Calculated properties

| crystal | space group | system | method | remark | result |
|---|---|---|---|---|---|
| hydrogen-terminated diamond (111) surface with one H on each surface C | - | band of the umbrella of CH3 bonded to N (mixed with the antisymmetric deformation of CH3 bonded to N; 6 modes per cell) at the reacting site after the step C-H* + Hf(NMe2)4 → C-Hf(NMe2)3* + HNMe2, cell covering 0.9 square nanometres | rev-vdW-DF2 | the product may have lower forms | intensity-weighted band center in the harmonic approximation 1400 cm⁻¹ |
| the reaction Ru(C2H5)Cp(CO)2* → Ru(C2H5)(CO)2* + (Cp)* on Ru(10-15) precovered with 8.9 O per nm² | - | 1.69 nm² cell | harmonic transition-state theory on optB88-vdW//rev-vdW-DF2 | the same calculation in rev-vdW-DF2 missed its lab check on clean surfaces' barriers; the layer rearranges into a higher form than its reference, and a lower one may exist; the layer has a lower arrangement that the search missed; the search may have missed a lower arrangement of the layer; DFT didn't follow the whole path; may be too fast, as any rise to the separated fragments isn't counted | 200 °C forward rate constant, log10(k/s⁻¹) -5.7; 300 °C forward rate constant, log10(k/s⁻¹) -2.4; 400 °C forward rate constant, log10(k/s⁻¹) -0.1 |
| bismuth-doped diamond (Fd-3m, 3.12% of C sites substituted, 5.5×10²¹ cm⁻³) | - | regularly spaced neutral dopants, constrained to the pristine r2SCAN cell | r²SCAN | - | direction-averaged linear strain of the lattice at zero stress 3.961 %; linear lattice strain per unit dopant concentration 7.15 Å3 |
| regular-density glassy SiO2 (structure created by bond switching) | - | reaction Si-O + HBr → Si-Br + H-O of one molecule with one Si-O bond, a single typical 1.6 Å bond between the attacked Si (bound to 4 O) and the leaving O (bound to 2 Si, bond angle 155°) | PBE0-D3(BJ) on r2SCAN+rVV10 geometries | the glass is a bond-switching model | calculated band gap Eg at Γ of the pristine host (no molecule present) 8.31 eV; calculated Eg(Γ) of the cell in the reactant complex 7.30 eV |
| monoclinic zirconium oxide | P2_1/c | F atom occupying an O lattice site adjacent to an Y atom occupying a Zr lattice site, charge 0, on the O site with 3 Zr at 2.05 to 2.16 Å, atom: Y with 6 O at 2.16 to 2.34 Å and 1 F at 2.24 Å, part of the defect | r²SCAN | - | ground-state partial charge on yttrium from Bader analysis 2.25 e |
| HfO2 in the monoclinic P21/c phase, anion-doped with Se on 3.12% of anion sites | - | relaxed lattice, Hf32O62Se2 simulation cell | r2SCAN+rVV10 | not checked against measurements | calculated band gap Eg (counting any defect levels) 3.30 eV |
| gaseous SbCl3(OH2) | - | name: aquatrichloroantimony | binary-encounter-Bethe (BEB) theory on G0W0 levels//ωB97X-D3(BJ) | not checked against measurements | electron ionization (EI) cross-section peak energy 68 eV |
| acid hydrolysis of the Si–O bond in the SiO2 cluster model Si(OH)2F-OSi(OH)3 by aqueous H3O⁺ | - | no further explicit waters, etchant at 1 mol/L, associative path | PBE0-D3(BJ)/SMD//B3LYP-D4 | this method missed its lab check; with so few waters the barrier may be far off | overall free-energy barrier ΔG‡ (25 °C, largest climb from the reactants or any earlier minimum) 103.8 kJ/mol; log10 of the Eyring rate constant per bond (s⁻¹) at 25 °C and 1 M etchant -5.4 |
| wurtzite AlN | P63mc | Hf on Al's site next to S on N's site, charge +1, spin 1/2, about Cs symmetry, nucleus: Al with 3 N at 1.85 to 1.86 Å and 1 S at 2.21 Å, 3.75 Å from the atom with the most spin, mean of 2 alike | r2SCAN on HSE06 geometries | - | e²qQ/h of ²⁷Al 11.8 MHz; integrated spin magnetization in the atom's Voronoi volume 0.009 electrons |
| α-aluminium oxide | - | Tc atom occupying an Al lattice site, net magnetization 2 μB (q = 0), 1 μB (q = -1) | r²SCAN | such values missed their lab check | emission FWHM at 0 K for electron capture in charge state 0 0.71 eV; emission FWHM at 0 K for hole capture in charge state -1 0.71 eV |
| epitaxial Al0.25Ga0.75N constrained to the in-plane lattice of its GaN(0001) substrate | - | interstitial H (charge -1; 2.3 Å into the GaN from the interface at the N face (000-1) of GaN; nearest its centre are H at 0.0 Å, Ga at 1.8 Å and Ga at 1.8 Å) in a stack | PBEsol on HSE06 geometries | atoms' shifts narrowly missed their lab check; one small model of the interface; the alloy is an ordered stand-in | defect-induced ΔEB(Ga 2p) (initial state, averaged over 3 atoms 1.8 Å from the defect center) -0.65 eV; defect-induced ΔEB(N 1s) (initial state, averaged over 3 atoms 2.3 Å from the defect center) -0.49 eV; defect-induced initial-state N 1s binding-energy shift averaged over 2 atoms 2.4 Å from the defect center (lower-valued of 2 site types at that distance) -0.74 eV; initial-state ΔBE(N 1s) due to the defect (single atom, higher ΔBE of 2 site types 2.4 Å from defect center) -0.71 eV; defect-induced ΔEB(Ga 2p) (initial state, averaged over 3 atoms 2.6 Å from the defect center) -0.31 eV; initial-state shift in the 2p binding energy of one gallium atom caused by the defect centered 3.7 Å away -0.41 eV |
| gas-phase protonolysis Ir(Me-amd)(CO)2 + HCOOH → Ir(HCOO)(CO)2 + HMe-amd | - | HMe-amd: N,N'-dimethylacetamidine, Me-amd: N,N'-dimethylacetamidinate | PBE0-D3(BJ)//ωB97X-D3(BJ) | the same calculation in ωB97M-V missed its lab check on transition metals' reaction enthalpies | enthalpy of reaction at 298 K 39.9 kJ/mol |
| GB diffusion of Ca in the Σ5 (310)[001] symmetric tilt GB of fcc Rh | - | - | GGA-PBEsol | the same calculation in r2SCAN missed its lab check | solute segregation energy from the preferred site in bulk rhodium (negative for binding) -1.81 eV |
| transition state 1 in the aqueous-phase Al–N scission of the AlN model cluster Al(OH)2(H2O)-NH2 by H3PO4 | - | 3 further explicit waters, etchant at 1 mol/L, a path on which the metal first binds the new group; at this point: Al-O forms | B3LYP-D4/C-PCM | - | Al–N distance to the leaving group 1.956 Å; unsigned wavenumber of the imaginary mode 93 cm⁻¹; Al···O distance for the bond being formed 2.772 Å; angle θ between the incipient bond and the bond to the leaving group (LG) 176 deg |
| NbSi2 | P6222 | Cd on Si's site | PBEsol on r2SCAN geometries | not checked against measurements | solution energy of Cd relative to bulk Cd and bulk Si 2.26 eV |
| 5.3 nm⁻² HCl adsorbed on β-Si3N4(0001) with 6.0 nm⁻² OH and 6.0 nm⁻² NH | - | simulation cell with a 1.50 nm² cross-section parallel to the surface | r2SCAN+rVV10 | a rebuilt layer, which a real surface needn't reach; the starting surface has a lower form | average Bader charge before modification on lifted surface N bonded to 3 added H -2.01 e; average Bader charge after modification on lifted surface N bonded to 3 added H -1.13 e |